{"formula": "hexagonal promethium sesquioxide", "xc": "DFT-HSE06", "remark": "4f levels left out", "calculated Eg [eV]": 5.34}
{"formula": "RhZnGe", "sg": "I4/mmm", "xc": "DFT-r2SCAN", "average QTAIM atomic volume of Rh [Å³]": 16.7, "average QTAIM atomic volume of Zn [Å³]": 12.6, "average QTAIM atomic volume of Ge [Å³]": 15.4}
{"formula": "SrMg2Ga4", "sg": "Immm", "xc": "DFT-r2SCAN", "average QTAIM atomic volume of Sr [Å³]": 19.1, "average QTAIM atomic volume of Mg [Å³]": 8.5, "average QTAIM atomic volume of Ga [Å³]": 30.1}
{"formula": "Mn5Pt6Ga", "sg": "Immm", "xc": "DFT-r2SCAN", "shortest Pt–Ga bond length [Å]": 2.66, "shortest Mn–Pt bond length [Å]": 2.68}
{"formula": "Ag2Sn3Se6", "sg": "C2/m", "xc": "DFT-r2SCAN", "average interband ε₂ between 800 and 2500 nm": 6.5}
{"formula": "AgRhIO6", "sg": "P-31c", "xc": "DFT-r2SCAN", "Ag 4d electron count per atom (filled states)": 9.6, "barycentre of the filled part of the Ag 4d band referenced to the Fermi energy [eV]": -2.00, "Rh 4d electron count per atom (filled states)": 7.0, "barycentre of the filled part of the Rh 4d band referenced to the Fermi energy [eV]": -2.94, "I 5p electron count per atom (filled states)": 1.5, "barycentre of the filled part of the I 5p band referenced to the Fermi energy [eV]": -7.41}
{"formula": "ScCo4Ag", "sg": "F-43m", "xc": "r²SCAN + SOC", "spin part of the magnetisation [T]": 0.91}
{"formula": "Sc4Se3S2", "sg": "C2/m", "xc": "DFT-r2SCAN", "D(EF) [per eV per atom]": 0.42}
{"formula": "Hf4ZrRh5", "sg": "P4/mmm", "xc": "DFT-r2SCAN", "color coordinate L*": 70, "CIELAB a*": 11, "CIELAB b*": 12, "chroma (C*ab)": 16}
{"formula": "Nb3Fe8Ga", "sg": "R3m", "xc": "DFT-r2SCAN", "net spin moment [μB per atom]": 1.33}
{"formula": "C18H12F4I2N2", "sg": "P-1", "xc": "r²SCAN+rVV10", "average QTAIM atomic volume of C [Å³]": 9.8, "average QTAIM atomic volume of H [Å³]": 6.7, "average QTAIM atomic volume of N [Å³]": 14.5, "average QTAIM atomic volume of I [Å³]": 41.8, "average QTAIM atomic volume of F [Å³]": 15.7}
{"formula": "Sc2Pt9Ge", "sg": "P4/mmm", "xc": "DFT-r2SCAN", "reflectivity (450 nm) [%]": 61, "reflectivity (550 nm) [%]": 58, "reflectivity (633 nm) [%]": 55, "reflectivity (650 nm) [%]": 55}
{"formula": "Ni2PtIn", "sg": "I-4m2", "xc": "DFT-r2SCAN", "In 5p electron count per atom (filled states)": 2.4, "barycentre of the filled part of the In 5p band referenced to the Fermi energy [eV]": -4.17}
{"formula": "CsTeSe3", "sg": "P2_1/c", "xc": "r²SCAN+rVV10 shifted to the HSE06 gap", "calculated energy difference ΔE (absorption onset minus band gap) [eV]": 0.40, "direct optical absorption onset E_onset at 10 μm⁻¹ [eV]": 1.87, "linear absorption coefficient (direct transitions, 589 nm) [per μm]": 13, "ideal solar cell efficiency for a 0.5 μm thick absorber with direct absorption only [%]": 21.2}
{"formula": "Y3Ni2Rh7", "sg": "R-3m", "xc": "DFT-r2SCAN", "width of the photon-energy range with hyperbolic dispersion [eV]": 0.00, "average interband ε₂ between 800 and 2500 nm": 64}
{"formula": "TlCuFeF6", "sg": "C2", "xc": "r²SCAN+U", "thallium electric field gradient (Vzz) [×10²¹ V/m²]": -6.27, "η of the EFG at Tl": 0.36, "copper electric field gradient (Vzz) [×10²¹ V/m²]": -25.4, "η of the EFG at Cu": 0.07, "size of the Cu NMR quadrupolar coupling CQ [MHz]": 135, "highest-frequency Cu NQR line [MHz]": 67.7}
{"formula": "RbLi2BN2", "sg": "I4/mmm", "xc": "DFT-HSE06", "calculated smallest direct band-gap energy Eg,dir [eV]": 4.88, "calculated band gap in the presence of spin-orbit coupling [eV]": 4.45}
{"formula": "K3NdSm2Te6", "sg": "C2/m", "xc": "r²SCAN+rVV10", "heat of formation [eV per atom]": -1.67}
{"formula": "R-31", "sg": "P2_1", "xc": "r²SCAN+rVV10", "∂Eg/∂p [meV/GPa]": 22.5, "calculated bandgap volume deformation potential αV [eV]": -0.21, "calculated change in the smallest direct energy gap per unit volumetric strain [eV]": -0.12, "inverse volume compressibility [GPa]": 9.5}
{"formula": "Ca5ZnO6", "sg": "C2/m", "xc": "DFT-r2SCAN", "elastic stiffness C46 [GPa]": -11.2}
{"formula": "C26H38CuN4O8", "sg": "P1", "xc": "r²SCAN+rVV10", "elastic stiffness C45 [GPa]": 1.9, "elastic stiffness C46 [GPa]": -0.8, "elastic stiffness C56 [GPa]": -0.3}
{"formula": "Y12Co6Ge", "sg": "Im-3", "xc": "DFT-r2SCAN", "germanium electric field gradient (Vzz) [×10²¹ V/m²]": 0.00}
{"formula": "WCr2", "sg": "Fd-3m", "xc": "DFT-r2SCAN", "remark": "metallic, and in good metals electrons carry most of the heat", "bulk modulus divided by modulus of rigidity": 3.84, "P-wave velocity VP [km/s]": 5.68, "speed of sound (transverse waves) [km/s]": 2.50, "average sound velocity [km/s]": 2.82, "θD [K]": 358, "minimum lattice thermal conductivity [W/m-K]": 1.1}
{"formula": "C2H6Br2S", "sg": "P2_1/c", "xc": "r²SCAN+rVV10 shifted to the HSE06 gap", "refractive index in the long-wavelength limit": 2.02, "optical dielectric constant": 4.09, "real part of the complex refractive index at 589 nm": 2.15, "long-wavelength Δn": 0.461, "birefringence Δn at 589 nm": 0.604, "Abbe value": 9.5}